With MACE-MPA-0 (machine-learned potential), we obtain for K$_{2}$NaBi (P6$_{3}$/mmc) (-2% equibiaxial strain in (0001)) a volume of 39.8 Å³/atom.
With PBEsol, we obtain for In$_{3}$P$_{2}$As (Pmn2$_{1}$) a volume of 26.3 Å³/atom.
With PBEsol, we obtain for TaAl (Cmcm) a volume of 16.4 Å³/atom.
Calculations on Ga$_{3}$BN$_{4}$ (Cm) with PBEsol yield a volume of 9.9 Å³/atom.
With SCAN, we obtain for SnSi$_{3}$ (P3m1) (under 4 GPa pressure) a volume of 22.3 Å³/atom.
With PBEsol, we obtain for HfZrNbN$_{3}$ (P$\bar{6}$m2) a volume of 11.2 Å³/atom.
Calculations on TaMoW$_{2}$ (P2/m) with SevenNet-0 (machine-learned potential) yield a volume of 16.6 Å³/atom.
With MACE-MPA-0 (machine-learned potential), we obtain for Cd4S3Se (I4/mmm) (+1% uniaxial strain along [100]) a volume of 21.7 Å³/atom.